DFT results

harmonic transition-state theory on optB88-vdW//rev-vdW-DF2 predicts that SiHOC(CH3)(CHC(CH3)(O))* → SiH* + acac* on Mo(321) (acac: acetylacetonate) (remark: the same calculation in rev-vdW-DF2 missed its lab check on barriers; no saddle, as the path falls straight to the products) has a log10 of the forward rate constant in s⁻¹ at 200 °C of 13.0, a log10 of the forward rate constant in s⁻¹ at 300 °C of 13.1, a log10 of the forward rate constant in s⁻¹ at 400 °C of 13.1 and a log10 of the reverse rate coefficient in s⁻¹ per surface site at 300 °C, for unit coverages of the reacting species of 7.3.

harmonic transition-state theory on rev-vdW-DF2 gives the reaction CH3NH* → CH3N* + H* on Co/Si-terminated CoSi(100) (remark: this method missed its lab check on barriers) a log10 of the forward rate constant in s⁻¹ at 200 °C of -0.1, a log10 of the forward rate constant in s⁻¹ at 300 °C of 2.3, a log10 of the forward rate constant in s⁻¹ at 400 °C of 3.9 and a log10 of the reverse rate coefficient in s⁻¹ per surface site at 300 °C, for unit coverages of the reacting species of 5.3.

harmonic transition-state theory on RPBE//rev-vdW-DF2 predicts that the reaction Ir(acac)(CO)* → Ir(acac)* + CO* on Si-terminated IrSi(011) (axes b < a < c) (acac: acetylacetonate) (remark: the barrier may be far too high, as the path may not begin at the reactant's lowest pose) has a log10 of the forward rate constant in s⁻¹ at 200 °C of 1.4, a log10 of the forward rate constant in s⁻¹ at 300 °C of 3.7, a log10 of the forward rate constant in s⁻¹ at 400 °C of 5.4 and a log10 of the reverse rate coefficient in s⁻¹ per surface site at 300 °C, for unit coverages of the reacting species of 9.5.

harmonic transition-state theory on RPBE//rev-vdW-DF2 predicts that the reaction RhCp(CO)2* → RhCp(CO)* + CO* on Rh(111) precovered with 1.9 (Cp) per nm² (lateral cell area: 1.57 nm²) (remark: may be too fast, as any rise to the separated fragments isn't counted) has a log10 of the forward rate constant in s⁻¹ at 200 °C of 12.1, a log10 of the forward rate constant in s⁻¹ at 300 °C of 12.2, a log10 of the forward rate constant in s⁻¹ at 400 °C of 12.3 and a log10(reaction probability per collision from the gas) at 300 °C, site blocking by the layer ignored of 0.0.

harmonic transition-state theory on optB88-vdW//rev-vdW-DF2 gives the reaction cyclo[C(CH2CH3)(SiI3)CHCHCHCH]* → cyclo[C(CH2CH3)(SiI2)CHCHCHCH]* + I* on Ni/Si-terminated NiSi(111) (remark: the same calculation in rev-vdW-DF2 missed its lab check on barriers; the barrier may be too low, as DFT didn't follow the whole path) a log10 of the forward rate constant in s⁻¹ at 200 °C of 8.1, a log10 of the forward rate constant in s⁻¹ at 300 °C of 9.1, a log10 of the forward rate constant in s⁻¹ at 400 °C of 9.8, a log10 of the reverse rate coefficient in s⁻¹ per surface site at 300 °C, for unit coverages of the reacting species of -6.6 and a log10 of the reaction probability per gas-surface collision at 300 °C of 0.0.

harmonic transition-state theory on optB88-vdW//rev-vdW-DF2 gives the reaction SiH3Cl* → SiH2Cl* + H* on Si-terminated C49-TiSi2(021) (axes a < c < b) (remark: the same calculation in rev-vdW-DF2 missed its lab check on barriers; the saddle has no imaginary mode on a rigid slab) a log10 of the forward rate constant in s⁻¹ at 200 °C of 10.8, a log10 of the forward rate constant in s⁻¹ at 300 °C of 11.1, a log10 of the forward rate constant in s⁻¹ at 400 °C of 11.3, a log10 of the reverse rate coefficient in s⁻¹ per surface site at 300 °C, for unit coverages of the reacting species of 3.2 and a log10 of the reaction probability per gas-surface collision at 300 °C of -1.7.

harmonic transition-state theory on rev-vdW-DF2 gives the reaction MoOCl4* → MoOCl3* + Cl* on Mo/N-terminated β-Mo2N(001) (remark: this method missed its lab check on barriers; it probably has a faster way to split) a log10 of the forward rate constant in s⁻¹ at 200 °C of 11.6, a log10 of the forward rate constant in s⁻¹ at 300 °C of 11.8, a log10 of the forward rate constant in s⁻¹ at 400 °C of 12.0, a log10 of the reverse rate coefficient in s⁻¹ per surface site at 300 °C, for unit coverages of the reacting species of 3.1 and a log10 of the reaction probability per gas-surface collision at 300 °C of 0.0.

harmonic transition-state theory on RPBE//rev-vdW-DF2 gives the reaction AlH(hfac)* → Al(hfac)* + H* on Ru(0001) (hfac: hexafluoroacetylacetonate) a log10 of the forward rate constant in s⁻¹ at 200 °C of 12.5, a log10 of the forward rate constant in s⁻¹ at 300 °C of 12.6, a log10 of the forward rate constant in s⁻¹ at 400 °C of 12.7 and a log10 of the reverse rate coefficient in s⁻¹ per surface site at 300 °C, for unit coverages of the reacting species of 11.1.

harmonic transition-state theory on r²SCAN+rVV10//rev-vdW-DF2 gives the reaction ZrCpCl2* → ZrCpCl* + Cl* on Si-terminated ZrSi2(021) (axes c < a < b) (remark: the same calculation in rev-vdW-DF2 missed its lab check on barriers) a log10 of the forward rate constant in s⁻¹ at 200 °C of 3.3, a log10 of the forward rate constant in s⁻¹ at 300 °C of 4.9, a log10 of the forward rate constant in s⁻¹ at 400 °C of 6.1 and a log10 of the reverse rate coefficient in s⁻¹ per surface site at 300 °C, for unit coverages of the reacting species of 5.0.

harmonic transition-state theory on optB88-vdW//rev-vdW-DF2 predicts that the reaction SiN(CH3)2* → N(CH3)2* + Si* on Si-terminated PtSi(011) (axes b < a < c) (remark: the same calculation in rev-vdW-DF2 missed its lab check on barriers) has a log10 of the forward rate constant in s⁻¹ at 200 °C of 11.3, a log10 of the forward rate constant in s⁻¹ at 300 °C of 11.6, a log10 of the forward rate constant in s⁻¹ at 400 °C of 11.8 and a log10 of the reverse rate coefficient in s⁻¹ per surface site at 300 °C, for unit coverages of the reacting species of 9.7.

harmonic transition-state theory on RPBE//rev-vdW-DF2 predicts that SiH3OC(CF3)(CHC(CF3)(O))* → hfac* + SiH3* on Ir(211) (hfac: hexafluoroacetylacetonate) (remark: it probably has a faster way to split; only an estimate, as no saddle converged; a reactant or product has no intact minimum; further bonds break past the saddle) has a log10 of the forward rate constant in s⁻¹ at 200 °C of 10.4, a log10 of the forward rate constant in s⁻¹ at 300 °C of 10.8, a log10 of the forward rate constant in s⁻¹ at 400 °C of 11.1 and a log10 of the reaction probability per gas-surface collision at 300 °C of -2.3.

harmonic transition-state theory on r²SCAN+rVV10//rev-vdW-DF2 predicts that the reaction CHNH* → HCN* + H* on Si-terminated CoSi2(111) (remark: the same calculation in rev-vdW-DF2 missed its lab check on barriers) has a log10 of the forward rate constant in s⁻¹ at 200 °C of -1.1, a log10 of the forward rate constant in s⁻¹ at 300 °C of 1.4, a log10 of the forward rate constant in s⁻¹ at 400 °C of 3.2 and a log10 of the reverse rate coefficient in s⁻¹ per surface site at 300 °C, for unit coverages of the reacting species of 1.7.

harmonic transition-state theory on RPBE//rev-vdW-DF2 predicts that C6* chain cleavage to CCCC* and C2* over Al/Co-terminated CoAl(110) (chain-C6: a chain of bare carbon atoms) (remark: the barrier may be too low, as DFT didn't follow the whole path) has a log10 of the forward rate constant in s⁻¹ at 200 °C of -6.0, a log10 of the forward rate constant in s⁻¹ at 300 °C of -3.0 and a log10 of the forward rate constant in s⁻¹ at 400 °C of -0.9.

harmonic transition-state theory on RPBE//rev-vdW-DF2 predicts that the splitting of SiH3N(CH3)2* into N(CH3)2* and SiH3* on the NiSi2(111) surface with silicon as the outermost layer (remark: only an estimate, as no saddle converged; the reactant is unbound in this method, so this means little) has a log10 of the forward rate constant in s⁻¹ at 200 °C of 9.2, a log10 of the forward rate constant in s⁻¹ at 300 °C of 9.8 and a log10 of the forward rate constant in s⁻¹ at 400 °C of 10.2.

harmonic transition-state theory on r²SCAN+rVV10//rev-vdW-DF2 predicts that the reaction CH3CHCH2* → CH3CHCH* + H* on Ni-terminated δ-Ni2Si(100) (axes b < a < c) (remark: the same calculation in rev-vdW-DF2 missed its lab check on barriers) has a log10 of the forward rate constant in s⁻¹ at 200 °C of 4.6, a log10 of the forward rate constant in s⁻¹ at 300 °C of 6.0, a log10 of the forward rate constant in s⁻¹ at 400 °C of 7.1, a log10 of the reverse rate coefficient in s⁻¹ per surface site at 300 °C, for unit coverages of the reacting species of 8.9 and a log10 of the reaction probability per gas-surface collision at 300 °C of 0.0.

harmonic transition-state theory on RPBE//rev-vdW-DF2 gives CH2N* → HCN* + H* on the Si-terminated (10-11) surface of hexagonal MoSi2 a log10 of the forward rate constant in s⁻¹ at 200 °C of 5.3, a log10 of the forward rate constant in s⁻¹ at 300 °C of 6.7, a log10 of the forward rate constant in s⁻¹ at 400 °C of 7.7 and a log10 of the reverse rate coefficient in s⁻¹ per surface site at 300 °C, for unit coverages of the reacting species of 5.0.